* Sr2Pt2Au (space group Immm), 197Au Mössbauer spectrum: r²SCAN quadrupole splitting (Au) 3.73 mm/s, field gradient Vzz (Au) 31.9 ×10²¹ V/m², field gradient's asymmetry (Au) 0.81